Calculated properties

Calculations on an O atom (bonded to 2 Si at 1.63 Å with an angle of 135°; 4.8 Å from the defect's centre; 4.0 Å into the amorphous SiO2 from the interface) at an O vacancy (charge 0; 3.5 Å into the amorphous SiO2 from the interface) in a stack of interface model of monoclinic HfO2(001) on a-SiO2 with HSE06 hybrid DFT (remark: one small model of the interface) yield an intrinsic-atomic-orbital (IAO) charge of O (ground state) of -0.92 e. Calculations on an O atom (bonded to 1 P at 1.61 Å and 1 Si at 1.61 Å with an angle of 173°; bonded to the added P; 3.8 Å into the amorphous SiO2 from the interface) at a Si dangling bond (backed by three O) with P in place of the Si (charge 0; 3.1 Å into the amorphous SiO2 from the interface) in a stack of Si(001)–SiO2 interface with HSE06 hybrid DFT (remark: one small model of the interface) yield an intrinsic-atomic-orbital (IAO) charge of O (ground state) of -0.88 e. Calculations on an O atom (bonded to 1 Si at 1.61 Å and 1 Hf at 1.89 Å with an angle of 133°; 1.8 Å into the amorphous HfO2 from the SiO2/HfO2 interface nearest the channel's lower face) in a stack of HfO2/SiO2 bilayer on (001) silicon with HSE06 hybrid DFT (remark: one small model of the interface) yield an intrinsic-atomic-orbital (IAO) charge of O (ground state) of -0.80 e.